Calculated properties

Calculations on HfO2: monoclinic HfO2 with 1 Si added, and 1 Hf and 2 O removed, in charge state +2, structure 54ad15 with PBEsol yield an energy referenced to the starting point of 0.03 eV.
Calculations on Cu: the Cu(111) surface with 2 C and 2 O added, and 1 Cu removed, structure 357b64 with PBEsol yield an energy referenced to the starting point of -2.19 eV.